compound & space group & case & method & remark & average electron effective mass [m_e] & experimental value \\
\hline
cytosine monohydrate (C4H7N3O2) & - & - & rMS-RPBEl & doubtful & 8.53 & - \\
wurtzite cadmium telluride & P63mc & - & HSE06 & - & 0.10 & CdTe (F-43m): electron mass = 0.11 m_e (298 K) \\
Sr3HfZrO7 & I4mm & at the lattice parameters of Sr3HfTiO7 & revTPSS & - & 0.49 & - \\
Cd2Zn3Se5 & I-4m2 & - & r2SCAN+D3(BJ) & - & 0.11 & - \\
Pb4Sn3Te7 & R3m & - & PBEsol & doubtful: the gap is so narrow that the bands may be inverted & 0.11 & - \\
CdZn3O4 & Cm & at the lattice parameters of MgZn3O4 & LAK & - & 0.19 & - \\
Ag2HfTeO6 & Fm-3m & - & TASK & - & 0.35 & - \\
Pb3HgTe4 & C2/c & P1 ordered phase, 42% dissimilar pairs & r2SCAN & - & 0.19 & - \\